* As dangling bond (backed by one Al, one Ga and one In) near the interface of Al2O3 on As-terminated In0.5Ga0.5As(001), 1.0 Å into the In0.5Ga0.5As from interface 2, the lower As-terminated (001) face of In0.5Ga0.5As against Al2O3, total charge 0, reaction: As-H + H2O → As-OH + H2: HISS (remark: one path at one site in one model; an end point may not be fully relaxed; not checked against measurements) relative energy of the final state (zero = neutral passivated site alone + H2O gas) 1.20 eV
* threefold-coordinated Si atom with one dangling bond and three O neighbours, near the interface between SiO2 and Si0.75Ge0.25(001) strained to the Si lattice, 3.6 Å into the amorphous SiO2 from interface 2, total charge 0, reaction: Si-F + H2O → Si-OH + HF: HSE (remark: one path at one site in one model; the products have a lower arrangement; not checked against measurements) relative energy of the final state (zero = neutral passivated site alone + H2O gas) 0.63 eV
* gallium dangling bond back-bonded to three nitrogen atoms near the interface of Al2O3 with the (0001) surface of Al0.25Ga0.75N, 0.9 Å into the Al0.25Ga0.75N from interface 1, the Ga face, (0001), of Al0.25Ga0.75N against Al2O3, total charge 0, reaction: Ga-H + H2O → Ga-OH + H2: HSE (remark: one path at one site in one model; the products have a lower arrangement; not checked against measurements) relative energy of the final state (zero = neutral passivated site alone + H2O gas) 0.68 eV
* Si DB (back bonds: 2 Ge, 1 O) near the HfO2/SiO2/Si0.75Ge0.25(001) interface (Si0.75Ge0.25 pseudomorphic to Si), 0.4 Å into the Si0.75Ge0.25 from interface 4, the lower (001) face of Si0.75Ge0.25 against SiO2, total charge 0, reaction: Si-H + H2O → Si-OH + H2: HSE (remark: one path at one site in one model; the products have a lower arrangement; not checked against measurements) relative energy of the final state (zero = neutral passivated site alone + H2O gas) -0.17 eV
* a Si dangling bond (backed by two Si and one O) near the interface of SiO2 on Si(001), 1.2 Å into the Si from interface 1, total charge 0, reaction: Si-H + H2O → Si-OH + H2: r²SCAN (remark: one path at one site in one model; the products have a lower arrangement; not checked against measurements) relative energy of the final state (zero = neutral passivated site alone + H2O gas) -0.27 eV
* a Si dangling bond (backed by two Si and one O) near the interface of HfO2/SiO2 on Si(001), 0.6 Å into the Si from interface 1, the upper (001) face of Si against SiO2, total charge 0, reaction: Si-H + H2O → Si-OH + H2: RPBE (remark: one path at one site in one model; the products have a lower arrangement; not checked against measurements) relative energy of the final state (zero = neutral passivated site alone + H2O gas) 0.89 eV
* germanium dangling bond back-bonded to three oxygen atoms near the interface of GeO2 with Ge(001), 3.7 Å into the amorphous GeO2 from interface 2, total charge 0, reaction: Ge-H + H2O → Ge-OH + H2: r²SCAN (remark: one path at one site in one model; the products have a lower arrangement; not checked against measurements) relative energy of the final state (zero = neutral passivated site alone + H2O gas) 0.03 eV